Compound & Symmetry & Case & Functional & Remark & Highest Γ-point phonon frequency [cm^-1] \\
\hline
BeCu₂Cl₄ & I4̄2m, No. 121 & - & r2SCAN & without LO-TO splitting & 528 \\
RuPt₃Ni₂ & P3m1, No. 156 & at the lattice parameters of RuCo₃Ni₂ & PBEsol & without LO-TO splitting & 436 \\
BF₂ & P2₁/c, No. 14 & - & rVV10 & without LO-TO splitting & 1357 \\
Hg₂PI₂ & P1̄, No. 2 & - & HSE06+D3(BJ) & without LO-TO splitting & 450 \\
CdB₂O₄ (cadmium metaborate) & Cccm, No. 66 & - & PBEsol & without LO-TO splitting & 1218 \\
CuZr2As3 & P-4m2 & - & r2SCAN & without LO-TO splitting & 250 \\
SrCF & C2/m, No. 12 & - & SOGGA11 & without LO-TO splitting & 1914 \\
TiNbGe & I4/mmm, No. 139 & at the lattice parameters of TiVGe & HSE06 & without LO-TO splitting & 376 \\
CsKH₂Br₄ & I422, No. 97 & - & r2SCAN & doubtful: two programs disagree under PBEsol; without LO-TO splitting & 867 \\
Cr₃Si (trichromium silicide) & Fm3̄m, No. 225 & uniaxially strained by +1.6% along [001] & SevenNet-0 (machine-learned potential) & without LO-TO splitting & 320 \\
arsenopyrite-type iridium pernitride & - & (010)-plane biaxial strain: +2.4%, cell clamped out of plane & r2SCAN & without LO-TO splitting & 818 \\
Ca₂SnI₆ & C2/m, No. 12 & - & rVV10 & without LO-TO splitting & 197 \\